[As(C3H2O4)(OH)4]- in aqueous media, trigonal bipyramidal, singlet, ligand bound by 1 carboxyl O; ligand, in any protonation state: malonate by ωB97M-V/SMD//B3LYP-D4 with no outer waters -> Wiberg bond order of the As–O(carboxyl) bond 0.43, smallest Wiberg bond order among the As–OH bonds 0.70, max Wiberg BO for As–hydroxo bonds 0.83